DFT results

crystal & system & functional & remark & result \\
\hline
(101) surface of α-cristobalite SiO$_{2}$ with a single-silanol density of 4.9 nm⁻² & C atom (in C16H41N4Nb; bonded to 2 H, N and C; C-N 1.46 Å, C-C 1.53 Å; one of 5 alike) of reacted Nb(NtBu)(NEt2)3 (turned into C16H41N4Nb (with H2 from the slab, on O)), coverage = 0.61/nm2 & r2SCAN+rVV10 & other products may be lower & minimum bond distance r$_{min}$(C–H) 1.09 Å; maximum C–H bond length 1.10 Å; perpendicular height above the outermost heavy atom of the adsorbate-free substrate 5.0 Å \\
low-density amorphous structure of InGaZnO$_{4}$ at 5.24 grams per cubic centimetre & In atom (bonded to 5 O; 3.65 Å from the defect) at an O vacancy holding two H (charge 0; as two H on metals; the missing O was bonded to 2 Ga and 2 Zn; nearest metals Ga at 1.8 Å, Zn at 2.1 Å, Ga at 2.7 Å, Zn at 2.7 Å and Zn at 3.6 Å) & r2SCAN & not checked against measurements; a learned potential made the glass; includes a lasting rearrangement of the glass; with the core hole its sign may differ & initial-state In 1s core-level shift (CLS) from the mean In binding energy in the defect-free film -0.27 eV; defect-induced initial-state shift in the In 1s binding energy of the same atom -0.06 eV \\